cadmium telluride, interstitial zinc diffusion, charge state +2
functional: HSE
remark: this method missed its lab check
ΔE<sub>m</sub> for three-dimensional migration: 0.80 eV

YNiAl<sub>2</sub> intermetallic (space group Cmcm), (001)-oriented surface, top layer Al, then YNi
functional: r²SCAN
work function φ: 4.0 eV

gallium nitride, indium–manganese defect pair (In<sub>Ga</sub>–Mn<sub>Ga</sub>)
functional: r²SCAN
association energy (isolated defects minus complex) for In<sub>Ga</sub><sup>×</sup> + Mn<sub>Ga</sub><sup>••</sup> ⇌ (In<sub>Ga</sub>-Mn<sub>Ga</sub>)<sup>••</sup>: 0.12 eV
association energy (isolated defects minus complex) for In<sub>Ga</sub><sup>×</sup> + Mn<sub>Ga</sub><sup>•</sup> ⇌ (In<sub>Ga</sub>-Mn<sub>Ga</sub>)<sup>•</sup>: 0.12 eV
association energy (isolated defects minus complex) for In<sub>Ga</sub><sup>×</sup> + Mn<sub>Ga</sub><sup>×</sup> ⇌ (In<sub>Ga</sub>-Mn<sub>Ga</sub>)<sup>×</sup>: 0.13 eV
association energy (isolated defects minus complex) for In<sub>Ga</sub><sup>×</sup> + Mn<sub>Ga</sub>′ ⇌ (In<sub>Ga</sub>-Mn<sub>Ga</sub>)′: -0.02 eV

cesium hydroxide (space group Pnma), carbon dopant on an oxygen site
functional: r2SCAN with HSE06 band edges
remark: further charges may be stable
no-phonon line energy for hole trapping by the defect in charge state +1: 3.19 eV
relaxation energy for hole capture in charge state +1: 1.04 eV
mean energy of the phonons coupled to hole capture by a centre of charge +1: 89 meV
classical hole capture barrier (q = +1): 1.11 eV
E<sub>em</sub> (radiative h⁺ capture, initial charge +1): 2.15 eV
FWHM at 300 K of the luminescence from hole capture by a centre of charge +1: 0.74 eV

LaSb<sub>3</sub>O<sub>9</sub> (space group Cmcm), lanthanum antisite on the antimony site, site 4a at 0 0 0, in the growth that favours it most
functional: r2SCAN with HSE06 band edges
remark: further charges may be stable
defect formation energy at the valence band maximum (q = -1): 6.32 eV
defect formation energy at the valence band maximum (q = -2): 7.57 eV

Ca<sub>3</sub>Ga<sub>4</sub>O<sub>9</sub> (calcium gallium oxide) (space group Cmm2), neutral oxygen vacancy, site 4d at 0.1 0 0.34, O-rich
functional: r²SCAN
defect formation energy without geometry optimisation: 5.03 eV
change in net magnetisation: 0.0 Bohr magnetons

Ag2SnTeS2 (space group Cmc21), (010) surface, ending in 2 Ag over 2 S, from the bulk band edges
functional: r2SCAN+rVV10
ionization energy: 5.5 eV

Li8N2Se (space group I41md), N vacancy, in the growth that favours it most
functional: r2SCAN with HSE06 band edges
formation energy for E<sub>F</sub> in the middle of the band gap: 0.79 eV